DFT results

MgSO3 [R-3] by r2SCAN meta-GGA → volume 11.8 A^3/atom
orthorhombic Ca₂Mg₂Zn [Cmc2₁] by r2SCAN meta-GGA → average atomic basin volume of calcium from Bader analysis 17.7 Å3, average atomic basin volume of magnesium from Bader analysis 25.0 Å3, average atomic basin volume of zinc from Bader analysis 49.0 Å3